orthorhombic Ba2Al3Si [Pmm2] by DFT (r2SCAN) -> wavelength at the reflectance minimum 570 nm, minimum reflectance of the dip 38 %
orthorhombic NaCo2FeF8 [Cmmm] by r²SCAN+U -> E_f -2.56 eV/atom